Simulation summary

Task: estimate the r²SCAN+U result for Tl₂MnVI₆ (R-3, No. 148).
Answer: electron effective mass for density of states calculations 1.23 mₑ, minimum CB to CB+1 separation ΔE_min around the CBM 0.80 eV, effective electron mass mn* in the direction of lowest mass 0.93 mₑ, m*e along the heaviest axis 0.97 mₑ, vertical energy gap from the conduction band edge to the next band up 1.07 eV and density of states effective mass of holes mdh 6.87 mₑ

Q: What does PBE, for the best-conducting or the mean polarisation give for Li3Hg (P63/mmc) (wavelength: 300, thickness: 10)?
A: The lowest plasmon energy ħω_p (highest-conductivity or averaged polarization) is 6.91 eV.

Task: estimate the r²SCAN+U+rVV10 result for CsMnCrBr₆ (R3, No. 146).
Answer: closest approach in energy of the top valence band to the next lower band around the VBM 0.00 eV, mh* along the lightest direction 1.78 mₑ, highest hole effective mass in any crystal direction 2.51 mₑ and energy separation between the highest and second-highest valence bands at the VBM k-point 0.03 eV

Task: estimate the r²SCAN+D4 result for Ga4(NH3)(NH2)Cl9 (P1).
Answer: atomic volume 19.8 Å^3/atom